DFT results

[RPBE] HgMg7Te8 in Pm: formation energy = -0.82 eV/atom
[r²SCAN] Ga2Al2SnO8 in No. 12, +2% equibiaxial strain in (100), other strain components zero: mean in-plane stress, positive in tension = 8.889 GPa
[GGA-PBEsol] Ba4As3 in No. 220, uniaxial [001] strain of -4.5%, laterally clamped: mean distance to the nearest neighbour = 3.188 Å, shortest distance from Ba to its first shell of neighbours = 3.170 Å, longest distance from Ba to its first shell of neighbours = 3.774 Å
[LDA] titanium trialuminide in No. 25: volume = 15.3 Å³/atom
[GGA-PBE] zinc-blende aluminium arsenide in No. 216, -4.5% equibiaxial strain in (001), other strain components zero: theoretical band gap = 1.17 eV; vs lab value: unstrained AlAs (zincblende, F-43m): band gap = 2.15 eV (300 K, indirect)
[r²SCAN] LaB2 in I4/mmm: density of states within about 0.2 eV of the Fermi level = 0.517 states/eV per atom, mean Fermi velocity = 5.580 10⁵ m/s
[r²SCAN] SnSi2O6 in No. 21: formation energy = -2.46 eV/atom
[PET-OMat-S (machine-learned potential)] 4H-zinc(II) sulfide: energy relative to the R3m structure = 0.30 meV/atom
[GGA-PBEsol] Ca2ScTaO6 in P4/mmm: lowest optical phonon at the zone centre (negative if imaginary) = -135.1 cm⁻¹
[PBE+D3(BJ)] HfPtS4 in No. 10, +0.8% (001) biaxial strain: longest distance from S to its first shell of neighbours = 2.545 Å, strain normal to the (001) plane = -0.373 %
[PET-OMAD-S (machine-learned potential)] fluorite-type cobalt disilicide in No. 225, +0.75% (001) biaxial strain (remark: without LO-TO splitting): highest zone-center phonon frequency = 337 cm-1
[SevenNet-l3i5 (machine-learned potential)] CaCdMo2O8 in No. 82, +1% equibiaxial strain in (100), other strain components zero: energy relative to the unstrained cell = 1.444 meV/atom, mean in-plane stress, positive in tension = 1.693 GPa
[GGA-PBEsol] HfSi3O8 in C2: density = 3.054 g/cm³, mean distance to the nearest neighbour = 1.657 Å, lattice constant b = 7.651 Å, β of the conventional cell = 90.14 °
[PET-OMAD-S (machine-learned potential)] AuSbS2 in No. 166: elastic constant C44 = 9.23 GPa, Poisson's ratio (Hill average) = 0.445, longitudinal speed of sound in a polycrystal = 3.602 km/s, transverse speed of sound in a polycrystal = 1.134 km/s, elastic Debye temperature = 142.1 K
[MACE-MPA-0 (machine-learned potential)] CoCuGeSi in No. 6, uniaxially strained by -1.6% along [010]: volume = 13.2 Å³/atom
[GGA-PBEsol] In6Te7 in No. 11, pressurized to 2 GPa: lattice constant a = 9.764 Å, lattice constant b = 4.263 Å, lattice constant c = 18.13 Å, density = 7.094 g/cm³, mean distance to the nearest neighbour = 2.917 Å, shortest distance from In to its first shell of neighbours = 2.860 Å
[r²SCAN] Zn4GeSiO8 in No. 82: lattice constant a = 7.075 Å, lattice constant c = 6.568 Å, density = 4.952 g/cm³, mean distance to the nearest neighbour = 1.774 Å
[SevenNet-0 (machine-learned potential)] MnFeCr4S8 in No. 216 (remark: not the ground state): volume = 17.9 Å³/atom
[PET-OMAD-S (machine-learned potential)] Cd2Zn2S3Se in No. 156, +3% (0001) biaxial strain: energy relative to the unstrained cell = 13.53 meV/atom, mean in-plane stress, positive in tension = 3.077 GPa
[GGA-PBEsol] ScZnAlO4 in R3m: lattice constant a = 3.250 Å, lattice constant c = 26.02 Å, density = 4.213 g/cm³, mean distance to the nearest neighbour = 1.971 Å
[GGA-PBEsol] In3GaN3As in No. 6, uniaxial [100] strain of -3.6%, laterally clamped: density of states within about 0.2 eV of the Fermi level = 0.110 states/eV per atom, energy relative to the unstrained cell = 15.90 meV/atom, uniaxial stress, positive in tension = -8.276 GPa
[GGA-PBE] KBiZr2O6 in No. 123: theoretical smallest direct gap = 2.669 eV
[rev-vdW-DF2] Ge2Sc2Te5 in P-3m1 (remark: without LO-TO splitting): highest zone-center phonon frequency = 245 cm-1
[PET-OMat-S (machine-learned potential)] TiW2NbSi4 in No. 25, uniaxially strained by +2.4% along [100]: volume = 15.4 Å³/atom